Calculated properties

compound; system; theory; remark; core-level C 1s binding-energy shift (relative to C bonded to 2 H and 2 C in gaseous InMe2(dmp)) [eV]
clean a-InGaZnO4 slab; C atom (bonded to 2 H and 2 C) of intact adsorbed (3-dimethylaminopropyl)dimethylindium, adsorbate coverage of 0.86 per nm²; PBEsol ΔSCF on r2SCAN+rVV10 geometries; "not checked against measurements; one small patch, and a learned potential made the glass; partly dissociated, with a bond stretched by over 18%; at best metastable, as a reacted form is lower"; 0.36